Computed values

Formula	Space group	Case	Functional	Remark	Defect formation energy [eV]
InGaAlP$_3$	No. 4	neutral missing Ga atom, 24-atom cell, μ$_i$ = μ$_i$(pure element)	DFT (LDA)	doubtful: it includes the strain energy of another functional's geometry	4.43
Au$_4$In$_{10}$Bi	No. 2	neutral B at an interstitial site, 30-atom cell, μ$_i$ = μ$_i$(pure element)	DFT-HSE06	doubtful: it includes the strain energy of another functional's geometry	2.61
Cd5Se3Te2	I-4m2	neutral Cd vacancy (site 2 of 3), 30-atom cell, from the pure elements	DFT-r2SCAN	doubtful: it includes the strain energy of another functional's geometry	3.55
Ca2Zn7Al	P-4m2	neutral Zn vacancy (site 3 of 5), 30-atom cell, from the pure elements	DFT-HSE06	doubtful: it includes the strain energy of another functional's geometry	1.22
TaFe4Au	F-43m	neutral Ta vacancy, 24-atom cell, from the pure elements	DFT-r2SCAN	-	2.59
Zr5Al2Sb	Fmmm	neutral Zr vacancy (14-fold site), 32-atom cell, from the pure elements	DFT-PBEsol	-	2.71
Cs2GeAs2	Ibam	neutral Ge-on-As antisite, 30-atom cell, from the pure elements	r2SCAN+rVV10	doubtful: it includes the strain energy of another functional's geometry	1.29
SrCaZn2As3	P-1	neutral Ca-on-Sr antisite, 28-atom cell, from the pure elements	GAM	doubtful: it includes the strain energy of another functional's geometry	0.05
NaSr2RuO6	P21/c	neutral O vacancy (site 2 of 3), 40-atom cell, from the pure elements	SevenNet-0 (machine-learned potential)	-	0.16
Zr$_4$ZnO$_2$	No. 11	neutral Zn self-interstitial, 28-atom cell, μ$_i$ = μ$_i$(pure element)	DFT-r2SCAN	-	3.79
NbAuAl	I4mm	neutral Au vacancy, 27-atom cell, from the pure elements	r2SCAN+SOC	-	1.14
Y$_2$Pt$_4$GeSi$_3$	No. 115	neutral missing Si atom (4-fold site), 30-atom cell, μ$_i$ = μ$_i$(pure element)	DFT-r2SCAN	-	1.00
Hf$_3$Cu$_6$Ga$_5$	No. 12	neutral missing Ga atom (8-fold site), 28-atom cell, μ$_i$ = μ$_i$(pure element)	PET-MAD-S 1.6 (machine-learned potential)	-	2.28
SrAuZn$_{11}$	No. 2	neutral missing Zn atom (next to 1 Au, 1 Sr and 12 Zn), 26-atom cell, μ$_i$ = μ$_i$(pure element)	DFT-r2SCAN	doubtful	0.79
InAlSe2	Cc	neutral Al vacancy, 32-atom cell, from the pure elements	DFT-PBEsol	-	2.15
BaSn$_2$F$_5$I	No. 51	neutral missing F atom (site 2 of 3), 36-atom cell, μ$_i$ = μ$_i$(pure element)	SevenNet-0 (machine-learned potential)	-	3.90